Calculated properties

formula & symmetry & case & experiment & method & remark & computed band gap [eV] \\
\hline
In₄GaP₄Sb & Imm2, #44 & - & - & HSE06 hybrid DFT & - & 0.77 \\
CdZn₃Se₃Te & Cm, #8 & +3% uniaxial strain along [001] & - & HSE06 hybrid DFT & - & 1.16 \\
Ba₃Sc₄O₉ & R3̄m, #166 & - & - & SCAN0 & - & 6.01 \\
Al2BAs3 & I-4m2 & on the lattice of Al2BP3 & - & HSE06 hybrid DFT & - & 1.23 \\
ZrP₂ & P6/mmm, #191 & on the lattice of ZrGa2 & - & HSE06 hybrid DFT & - & 0.00 \\
As₂Se₃ & R3̄m, #166 & - & As2Se3 (amorphous): optical gap = 1.8 eV (bulk glass) & DFT-LDA & - & 0.00 \\
ZrNbCGa & P3̄m1, #164 & - & - & r²SCAN+D3(BJ)-ATM & - & 0.00 \\
γ-InSe & - & +2.25% shear strain between [1-100] and [11-20] & unstrained InSe (γ, R3m): band gap = 1.25 eV (single crystal, 298 K, PL peak energy, exfoliated multilayer flake about 20 nm thick, photoluminescence) & rVV10 & doubtful: the gap is so narrow that the bands may be crossed or inverted & 0.03 \\